Calculated properties

free-standing Hf0.5Zr0.5O2 slab (parent phase: monoclinic P21/c, orientation: (111), cation layers: 5), alternating planes of hafnium and zirconium, uptake of 1 H2O per 49 Å² cell on each face
functional: r2SCAN+rVV10
remark: not checked against measurements
surface stress along the cell's 7.29 Å edge (positive if tensile): 4.27 N/m
surface stress perpendicular to the cell's 7.29 Å edge (positive if tensile): 1.34 N/m
magnitude of the shear surface stress along the cell's 7.29 Å edge: 0.80 N/m

amorphous Al2O3 with 7.2 OH per 100 Å² of surface, (tert-butyl)(dimethylamino)dimethylsilane adsorbed, 1.11 nm² periodic slab, gas held at 10 Pa
functional: transition-state theory on rev-vdW-DF2//r2SCAN+rVV10
remark: not checked against measurements; one patch of a glass that a learned potential made; the slab has a lower form
log10 of the equilibrium fractional coverage by the intact molecule, ignoring reactions (250 °C): -6.2

copper–bromine neutral-atom pair in isolation, lowest-energy electronic solution found, vs. two non-interacting atoms
functional: scalar-relativistic PBE0
remark: not checked against measurements
interaction energy (2 Å apart): -3.108 eV

Pca2₁ Hf0.5Zr0.5O2 with La on 12.5% and W on 6.25% of the cation sites, zero stress, single Hf13Zr13La4W2O64 SQS, single domain, axis 1 ∥ long axis, axis 3 ∥ P (fluorite reference)
functional: DFT (LDA)
remark: not checked against measurements
elastic constant C44: 67 GPa
elastic constant C55: 64 GPa
elastic constant C66: 98 GPa

MoO2Cl2 + AlH3 → MoH(O)2Cl + AlH2Cl TS (ligand exchange, gas phase), singlet channel, step 2 out of 2
functional: ωB97X-D3(BJ)
Al-Cl distance (bond that the reaction forms): 2.20 Å
Al-Cl Mayer bond order (bond that the reaction forms): 0.80

amorphous In-Ga oxide (In:Ga = 1:1), O atom (bonded to 2 In and 1 Ga; 3.34 Å from the defect) at an O vacancy (charge +2; the missing O was bonded to 2 In and 1 Ga; nearest metals In at 2.1 Å, In at 2.4 Å, Ga at 2.6 Å, Ga at 3.6 Å and In at 3.7 Å)
functional: DFT-r2SCAN
remark: such values missed their lab check; a learned potential made the glass; includes a lasting rearrangement of the glass
quadrupole coupling C_Q of ¹⁷O: 4.07 MHz
field-gradient asymmetry η: 0.84

HCl adsorbed on fluorinated anatase TiO2(001), with 4.7 terminal F per nm², not dissociated, surface concentration 0.78E14 cm-2
functional: ωB97M-V//r2SCAN+rVV10
remark: not checked against measurements; the real surface's reconstruction is left out
adsorption energy (negative if bound): -0.36 eV

amorphous InGaZnO4 (cooled at 3 K/ps), O atom (bonded to 1 In and 2 Ga at 1.81 to 2.06 Å), defect-free, quenched sample 2
functional: r2SCAN with semicore states
remark: such values missed their lab check; a learned potential made the glass
quadrupole coupling C_Q of ¹⁷O: 4.86 MHz